First-principles data

crystal  space group  case  method  remark  result
film of Hf (0001) (P63/mmc) on C (111) (Fd-3m), fit 3  -  -  r²SCAN+rVV10  -  shortest film–substrate distance 2.21 Å
β-Al0.25Ga1.75O3/β-AlGaO3 on β-Al0.5Ga1.5O3(010)  -  -  a dielectric-dependent hybrid + spin-orbit coupling  -  conduction band offset (β-AlGaO3 relative to β-Al0.25Ga1.75O3) 0.853 eV; calculated Eg(β-Al0.25Ga1.75O3) 5.38 eV; calculated Eg(β-AlGaO3) 6.26 eV
Li3Sb (110) (Fm-3m)/BeSe (110) (F-43m)  -  -  r²SCAN+rVV10 with HSE06 band edges  -  valence band offset (Li3Sb relative to BeSe) 1.86 eV; conduction band offset (Li3Sb relative to BeSe) -0.445 eV
a-ZrO2/CaW interface  -  -  DFT-r2SCAN  a learned potential made the glass  workfunction of the detached gate metal 2.97 eV; unrelaxed work of adhesion 3.34 J/m^2
InP (110) (F-43m)/GaSb (110) (F-43m)  -  -  r²SCAN+rVV10 with HSE06 band edges  -  valence band offset (InP relative to GaSb) -1.06 eV; conduction band offset (InP relative to GaSb) -0.296 eV
film of Ba2ZnBi2 (010) (Ibam) on SrO2 (001) (I4/mmm)  -  -  r²SCAN+rVV10  -  interface separation energy 1.13 J/m^2; shortest film–substrate distance 2.13 Å; interface dipole potential -0.884 eV
I4/mmm Ba2HfS4(001) on Fm-3m LuN(100)  -  -  r²SCAN+rVV10  -  interface separation energy 0.542 J/m^2; shortest film–substrate distance 2.95 Å; interface dipole potential -0.534 eV
La2Y2O5(O2)  C2/m  partner: Ag(001), face: (0 0 1)  r²SCAN+rVV10  -  r2SCAN+rVV10 work of adhesion Wad with Ag(001) 1.11 J/m^2